{"compound": "cristobalite-type boron orthophosphate", "method": "r2SCAN", "crystallographic density D_x [g/cm3]": 2.79, "energy relative to the most stable decomposition products [meV per atom]": -180, "crystal binding energy relative to isolated atoms [eV per atom]": 5.94, "experiment": "density 2.76 g/cm³ (high-cristobalite type, flotation)"}
{"compound": "rhombohedral As1 K1 Ni1 O4", "space_group": "R-3", "method": "Boltzmann equation in r2SCAN+U", "proportion of κ_lat due to intermode phonon tunnelling at 300 K (Boltzmann transport, r²SCAN+U) [%]": 4.85, "r2SCAN+U average phonon linewidth-to-frequency ratio at 300 K [%]": 1.9}
{"compound": "tetragonal ordered YSe0.2S0.8", "space_group": "I4/m", "method": "anisotropic Eliashberg theory in r2SCAN", "superconducting transition temperature from anisotropic Eliashberg theory in r2SCAN, including any correction for spin-orbit coupling [K]": 4.9}
{"compound": "ilmenite-type CuVO3", "space_group": "R-3", "method": "a photodiode's simulation (drift-diffusion, with HSE06's gap and AMSET on r2SCAN+U's bands)", "photodiode 3 dB bandwidth [GHz]": 0.37, "product of 3 dB bandwidth and QE [GHz]": 0.37, "saturation current density J_sat [A/cm²]": 52.6, "quantum efficiency at a wavelength of 670 nm [%]": 100}
{"compound": "Hf2Te", "space_group": "P63/mmc", "system": "(0001) surface", "method": "r2SCAN+rVV10", "surface energy γ [J/m^2]": 1.31}
{"compound": "Sr3Nb4O12", "space_group": "Im-3", "method": "anisotropic Eliashberg theory in r2SCAN", "superconducting transition temperature from anisotropic Eliashberg theory in r2SCAN, including any correction for spin-orbit coupling [K]": 0.0}
{"compound": "triclinic Au1 O3 Se1", "space_group": "P-1", "method": "the Bethe-Salpeter equation (on r2SCAN's bands, from G0W0's gap)", "computed first bright exciton energy (based on the G0W0 gap) [eV]": 2.91}
{"compound": "ilmenite cadmium titanium oxide", "method": "Boltzmann equation in the hybrid HSE06", "relative coherence contribution to the lattice thermal conductivity at 300 K (BTE, HSE06) [%]": 8.15, "highest-to-lowest directional ratio of lattice thermal conductivity κ_l at 300 K obtained by solving the BTE with HSE06": 1.20, "HSE06-BTE phonon thermal conductivity at 300 K, minimised over all directions [W/mK]": 4.94, "average phonon broadening relative to mode frequency at 300 K from the BTE with the HSE06 hybrid functional [%]": 3.16, "average lattice thermal conductivity at 300 K (HSE06) [W/mK]": 5.59}
{"compound": "Sn2P2Se6", "space_group": "Pc", "system": "(011) surface", "method": "r2SCAN+rVV10", "surface energy γ [J/m^2]": 0.26}
{"compound": "La2CuAu2", "space_group": "C2/m", "method": "r2SCAN, with independent particles", "extinction coefficient k of the film at 193 nm": 1.87, "real part of the film's complex refractive index at 193 nm": 1.42}
{"compound": "hexagonal N1 Re2", "space_group": "P63/mmc", "system": "compare: mixture", "method": "BEEF-vdW", "BEEF-vdW formation energy [eV per atom]": 0.088, "Bayesian error estimate for the energy of formation (BEEF-vdW) [eV per atom]": 0.114, "ensemble uncertainty of the reaction energy for formation from the competing phases [meV per atom]": 44, "proportion of ensemble members predicting it to be more stable than the competing-phase mixture [%]": 2, "experiment": "N1 Re2 (phase not stated): formation enthalpy 1 kcal/mol (298 K)"}
{"compound": "Y2InSn3", "space_group": "Cmmm", "method": "r2SCAN", "net transport spin polarization along the majority-spin direction [%]": 0.00, "lowest Drude plasma frequency in any crystal direction [eV]": 4.65, "ħω_p (largest principal component) [eV]": 5.64, "resistivity scaling figure of merit ρ_0 × λ [10⁻¹⁶ Ω m²]": 16.0, "resistivity–mean free path product along the most favorable axis [10⁻¹⁶ Ω m²]": 13.0, "ρλ figure of merit along the least favorable axis [10⁻¹⁶ Ω m²]": 19.2}
{"compound": "monoclinic Cr1 Te4 Ti1", "space_group": "C2/m", "method": "r2SCAN", "bandwidth of hyperbolic dispersion [eV]": 0.00, "CIE 1976 a,b chroma": 3, "perceptual lightness L*": 68, "CIE a*": 3, "b* value": 2, "smallest eigenvalue of the plasma frequency tensor [eV]": 2.15}
{"compound": "monoclinic K2 Mg3 S4", "space_group": "P2/c", "system": "element: K", "method": "a learned potential, harmonic, on a structure that the potential relaxed and DFT didn't", "minimum optical mode frequency at Γ from a machine-learning force field (MLFF, imaginary modes negative) [cm-1]": 48, "highest zone-centre mode wavenumber from an ML force field neglecting LO/TO splitting [cm-1]": 429, "lowest phonon frequency at cell-doubling wavevectors from a machine-learning potential (negative if imaginary) [cm-1]": 12, "wavenumber of the largest imaginary mode from a machine-learned force field (written as negative, 0 if absent) [cm-1]": 0, "upper limit of the phonon spectrum predicted by an ML potential [cm-1]": 448, "⟨ω_ph⟩ (ML potential) [cm-1]": 210}
{"compound": "hexagonal As3 Ge3 Ti10", "space_group": "P-62m", "method": "r2SCAN", "computed bandgap [eV]": 0.00}
{"compound": "hexagonal Dy1 Zn5(21-32) slab", "space_group": "P6/mmm", "method": "r2SCAN", "work function [eV]": 4.21}